| Formula | Case | Method | Remark | Result |
|---|---|---|---|---|
| amorphous SiO₂ with a methylated surface, used as a model of SiOCH, having 2.8 Si-CH₃ and 1.4 OH per square nanometer | (dimethylamino)dimethyl(octyl)silane adsorbed, supercell area of 2.90 nm² | r2SCAN+rVV10 | one patch of a glass that a learned potential made; the slab may have a lower form | supercell dipole moment change due to adsorption, positive when the positive end points to the vacuum 0.33 e Å; adsorption-energy ZPE correction 0.07 eV; entropy change on adsorption (harmonic approximation, 250 °C, 1 bar) -248 J/(mol K) |
| clean Cu(111) surface | H2O adsorbed on a full inhibitor layer of pyridine (bound by pyridine → C5H4N* + ½ H2; 4.7 per nm²), supercell area of 1.48 nm² | r2SCAN+rVV10 | - | supercell dipole moment change due to adsorption, positive when the positive end points to the vacuum -0.24 e Å; work function change upon adsorption 0.30 eV; adsorption-energy ZPE correction 0.06 eV; entropy change on adsorption (harmonic approximation, 250 °C, 1 bar) -121 J/(mol K) |
| bare Mo(110) | H2 adsorbed on a full inhibitor layer of benzaldehyde (bound by benzaldehyde → C7H5O* + ½ H2; 2.0 per nm²), 1.54 nm² cell | r2SCAN+rVV10 | - | supercell dipole moment change due to adsorption, positive when the positive end points to the vacuum 0.01 e Å; work function change upon adsorption -0.02 eV; adsorption-energy ZPE correction 0.10 eV; entropy change on adsorption (harmonic approximation, 250 °C, 1 bar) -117 J/(mol K) |
| clean Ru(0001) surface | octylphosphonic acid adsorbed, supercell area of 1.57 nm² | r2SCAN+rVV10 | crowded by its periodic images | supercell dipole moment change due to adsorption, positive when the positive end points to the vacuum 0.88 e Å; work function change upon adsorption -1.02 eV; adsorption-energy ZPE correction -0.09 eV; entropy change on adsorption (harmonic approximation, 250 °C, 1 bar) -236 J/(mol K) |
| amorphous TiO2 with 4.1 OH per nm² | (benzene)(1,3-cyclohexadiene)ruthenium adsorbed, 1.46 nm² cell | r2SCAN+rVV10 | one patch of a glass that a learned potential made | supercell dipole moment change due to adsorption, positive when the positive end points to the vacuum 0.27 e Å; adsorption-energy ZPE correction 0.04 eV; entropy change on adsorption (harmonic approximation, 250 °C, 1 bar) -189 J/(mol K) |
| a-Si₃N₄ slab terminated by NH₂ (4.3 nm⁻²) and NH (4.3 nm⁻²) | H2O adsorbed on a full inhibitor layer of HCOOH (bound by HCOOH + NH2* → CHO2* + NH3; 4.3 per nm²), supercell area of 1.16 nm² | r2SCAN+rVV10 | one patch of a glass that a learned potential made; the slab has a lower form | supercell dipole moment change due to adsorption, positive when the positive end points to the vacuum -0.02 e Å; adsorption-energy ZPE correction 0.09 eV; entropy change on adsorption (harmonic approximation, 250 °C, 1 bar) -135 J/(mol K) |
| HfO₂ (amorphous, bare surface) | MoCl5 adsorbed, supercell area of 1.19 nm² | r2SCAN+rVV10 | one patch of a glass that a learned potential made | supercell dipole moment change due to adsorption, positive when the positive end points to the vacuum -0.53 e Å; adsorption-energy ZPE correction 0.04 eV; entropy change on adsorption (harmonic approximation, 250 °C, 1 bar) -203 J/(mol K) |
| bare TiN(100) | chlorotrimethylsilane adsorbed, 1.16 nm² cell | r2SCAN+rVV10 | its electronic state is in doubt | supercell dipole moment change due to adsorption, positive when the positive end points to the vacuum 0.38 e Å; work function change upon adsorption -0.61 eV; adsorption-energy ZPE correction 0.01 eV; entropy change on adsorption (harmonic approximation, 250 °C, 1 bar) -154 J/(mol K) |